First-principles data

In experiments on BaCu2SnS4 (trigonal, P31), the density is 4.532 g/cm³ (directly measured density). r2SCAN predicts that BaCu2SnS4 (space group P3121) has a theoretical density of 4.58 g cm⁻³, an E_compound − E_competing phases of -14 meV/atom and a cohesive energy Ec of 4.07 eV atom⁻¹. r2SCAN gives PbBiVO5 (space group P-1) a theoretical density of 7.03 g cm⁻³, an E_compound − E_competing phases of -9 meV/atom and a cohesive energy Ec of 4.94 eV atom⁻¹. r2SCAN+D4 predicts that HfBi2 (space group P-3m1) has a theoretical density of 11.44 g cm⁻³ and a N(EF) of 0.353 per eV per atom. r2SCAN+rVV10 gives orthorhombic Tl2Cu2SnS4 (space group Fmm2) a theoretical density of 6.56 g cm⁻³, an E_compound − E_competing phases of 34 meV/atom and a cohesive energy Ec of 3.60 eV atom⁻¹. r2SCAN predicts that cubic Mn3Ni12Sb (space group Im-3m) has a theoretical density of 8.91 g cm⁻³, an E_compound − E_competing phases of 11 meV/atom, a cohesive energy Ec of 4.43 eV atom⁻¹ and a N(EF) of 0.50 per eV per atom. r2SCAN gives rhombohedral CN (space group R-3m) a theoretical density of 1.88 g cm⁻³, an E_compound − E_competing phases of 310 meV/atom and a cohesive energy Ec of 5.90 eV atom⁻¹. r2SCAN predicts that elpasolite-type (NH4)2NaAlF6 has a theoretical density of 2.27 g cm⁻³, an E_compound − E_competing phases of -4 meV/atom and a cohesive energy Ec of 3.97 eV atom⁻¹. r2SCAN+rVV10 predicts that rhombohedral CaBi2Se4 (space group R-3m) has a theoretical density of 6.49 g cm⁻³, an E_compound − E_competing phases of 19 meV/atom and a cohesive energy Ec of 3.55 eV atom⁻¹.